Calculated properties

- GaAsS3 (Cmc2_1): hybrid DFT (HSE06) calculated minimum direct band gap 2.19 eV
- BaHgO2 (R-3m): DFT (r2SCAN) calculated minimum direct band gap 3.08 eV
- Na3OCl (Pm-3m): hybrid DFT (HSE06) calculated minimum direct band gap 3.58 eV
- CuCdGaS3 (Cc): HSE06+D3 calculated minimum direct band gap 1.86 eV, bandgap calculated with spin–orbit coupling (SOC) 1.86 eV, density 4.71 g/cm³, energy relative to competing phases 22 meV per atom
- K2NaCl3 (P-3m1): hybrid DFT (HSE06) calculated minimum direct band gap 6.43 eV
- BaYF5 (C2/c): hybrid DFT (HSE06) calculated minimum direct band gap 9.58 eV
- Ba2ZnSe3 (Pnma): r²SCAN+rVV10 calculated minimum direct band gap 2.12 eV
- mullite-type Bi2Al4O9: hybrid DFT (HSE06) calculated minimum direct band gap 4.10 eV
- Hg2Cd3SeS4 (Imm2): hybrid DFT (HSE06) calculated minimum direct band gap 1.15 eV, bandgap calculated with spin–orbit coupling (SOC) 1.12 eV
- body-centered cubic selenium hexafluoride: hybrid DFT (HSE06) calculated minimum direct band gap 6.93 eV
- AuInSe2 (I-42m): hybrid DFT (HSE06) calculated minimum direct band gap 2.65 eV, density 6.55 g/cm³, energy relative to competing phases -32 meV per atom
- magnesium aluminate spinel: SCAN calculated minimum direct band gap 6.23 eV
- CuFeO3 (R-3): hybrid DFT (HSE06) calculated minimum direct band gap 1.61 eV
- BaO (barium oxide) (P6_3/mmc): hybrid DFT (HSE06) calculated minimum direct band gap 3.49 eV [expt.: BaO (NaCl type, Fm-3m): smallest direct gap = 3.98 eV (single crystal, 2 K, direct gap at X point)]
- K2ZnO2 (Ibam): hybrid DFT (HSE06) calculated minimum direct band gap 3.71 eV
- HAsO3 (metaarsenic acid) (P-1): hybrid DFT (HSE06) calculated minimum direct band gap 4.92 eV
- BiScO3 (bismuth scandate) (R3c): hybrid DFT (HSE06) calculated minimum direct band gap 4.36 eV, bandgap calculated with spin–orbit coupling (SOC) 3.83 eV
- AlSb2S4Br (C2/m): hybrid DFT (HSE06) calculated minimum direct band gap 2.05 eV
- CaTe (Pm-3m): hybrid DFT (HSE06) calculated minimum direct band gap 0.40 eV
- delafossite AgScO2 (R-3m): hybrid DFT (HSE06) calculated minimum direct band gap 4.16 eV
- YAl3O6 (C2/c): hybrid DFT (HSE06) calculated minimum direct band gap 6.54 eV
- wurtzite-stannite Cu2CdSiSe4: hybrid DFT (HSE06) calculated minimum direct band gap 1.58 eV, bandgap calculated with spin–orbit coupling (SOC) 1.53 eV
- Ba2TiOF6 (Cc): DFT (r2SCAN) calculated minimum direct band gap 4.11 eV
- CuZn2InSe4 (I-42m): hybrid DFT (HSE06) calculated minimum direct band gap 1.44 eV, bandgap calculated with spin–orbit coupling (SOC) 1.34 eV